At the r2SCAN+rVV10 level, initially bare α-quartz SiO2(0001), closed by siloxane bridges, after adsorbing 4.9 HBr per nm² (1.44 nm² cell) (remark: a rebuilt layer, which a real surface needn't reach; from a provisional projection) shows a back-bond strength as mean ICOHP before modification, Si–O bonds that stay intact at surface Si bonding to 1 added Br of -9.12 eV and a back-bond strength as mean ICOHP after modification, intact Si–O bonds of surface Si bonded to 1 added Br of -8.97 eV.

At the r2SCAN+rVV10 level, anatase TiO2(101) after O-to-Br exchange of 0.9 O atoms/nm² (2 Br per O removed), starting from the clean surface (1.16 nm² cell) (remark: from a provisional projection) shows a back-bond strength as mean ICOHP before modification, Ti–O bonds that stay intact at surface Ti bonding to 1 added Br of -4.33 eV and a back-bond strength as mean ICOHP after modification, intact Ti–O bonds of surface Ti bonded to 1 added Br of -4.40 eV.